First-principles data

Ba2HfO4 in I4/mmm | PBE0 | calculated VBM–CBM gap 5.59 eV
Ti4FeSb2 in I4/mcm | PBEsol (remark: the magnetic order is undecided) | magnetization M 0.08 μB/atom